First-principles data

Cu2Al3 (P-3m1), interstitial Cl, having pushed one Cu off its site / GGA-PBEsol (remark: not checked against measurements; a lower pair with a displaced host atom isn't counted) / E_f − E_f,min for Cl sites, Cu-rich limit bounded by zero native defect formation energy: 0.00 eV / E_f − E_f,min for Cl sites, Al-rich limit bounded by zero native defect formation energy: 0.26 eV / E_f − E_f,min for Cl sites at mid-range chemical potentials: 0.06 eV